a-Ge₃₇Se₃₄As₂₉ by r2SCAN with HSE06's shift (remark: a learned potential made the glass) -> optical constant n at 1550 nm 3.866